{"compound": "Si3GeN4O2", "space_group": "P1, No. 1", "method": "MS1", "mixing energy relative to Si2N2O and Ge2N2O in the Cmc21 structure [meV per atom]": 2.312}